Hf4S4SeTe3 (P3m1), La substituting for Hf (next to 3 S and 3 Se), 1 in 12; rVV10; D(E) averaged from about 0.4 eV below to about 0.4 eV above E_F: 0.266 states/eV per atom
Mg2AuIn (No. 123); PBEsol; D(E) averaged from about 0.4 eV below to about 0.4 eV above E_F: 0.349 states/eV per atom
LiUN2 (No. 141), Y on the U site, dopant: Y, 25%; r2SCAN; D(E) averaged from about 0.4 eV below to about 0.4 eV above E_F: 0.276 states/eV per atom; spin polarisation near the Fermi level: 32.09 %; total magnetic moment per cell: 1 Bohr magnetons; maximum local spin moment: 0.817 Bohr magnetons
Hf3Zr2VN6 (P4mm), neutral Hf vacancy (site 3 of 3), 48-atom cell; r2SCAN+rVV10 (remark: not the ground state); D(E) averaged from about 0.4 eV below to about 0.4 eV above E_F: 0.310 states/eV per atom; spin polarisation near the Fermi level: 26.45 %; maximum local spin moment: 1.889 Bohr magnetons
Ti5Si2Bi (No. 69), Pb on the Si site, 1-in-8 replacement; r2SCAN; D(E) averaged from about 0.4 eV below to about 0.4 eV above E_F: 0.933 states/eV per atom
TiCr2 (No. 227), Ag on the Ti site, dopant: Ag, 12.5%; rMS-RPBEl; D(E) averaged from about 0.4 eV below to about 0.4 eV above E_F: 0.857 states/eV per atom
Ga4N2AsSb (P-4m2); r2SCAN (remark: doubtful); D(E) averaged from about 0.4 eV below to about 0.4 eV above E_F: 0.171 states/eV per atom
RhPd3Te6 (No. 146), neutral H interstitial defect, 30-site supercell; optB88-vdW; D(E) averaged from about 0.4 eV below to about 0.4 eV above E_F: 0.526 states/eV per atom
Y2Ir3GaSi4 (No. 115), Cd on the Ga site, 1-in-4 replacement; r2SCAN; D(E) averaged from about 0.4 eV below to about 0.4 eV above E_F: 0.430 states/eV per atom
Sc8Hf2Zr (No. 2), Ta on the Sc site (next to 2 Hf, 9 Sc and 1 Zr), 1-in-24 replacement; r2SCAN; D(E) averaged from about 0.4 eV below to about 0.4 eV above E_F: 1.423 states/eV per atom
ScV2AlO6 (R3), Ge substituting for Al, 1 in 4; HISS; D(E) averaged from about 0.4 eV below to about 0.4 eV above E_F: 0.000 states/eV per atom; total magnetic moment per cell: 17 Bohr magnetons; maximum local spin moment: 2.336 Bohr magnetons
Sc2RhIn8 (P4/mmm), neutral In vacancy (site 2 of 3), 33-atom cell; r2SCAN; D(E) averaged from about 0.4 eV below to about 0.4 eV above E_F: 0.388 states/eV per atom